Formula & Symmetry & Case & Theory & Result \\
\hline
Zr6CuBi2 & P-62m & (11-20) surface, ending in 2 Zr over CuBi2 & r²SCAN & work function 3.28 eV \\
YRuO$_4$ (10$\bar{1}$) surface & #14 & Y-terminated, with RuO beneath, from the bulk band edges & r²SCAN & VBM depth below vacuum 5.32 eV \\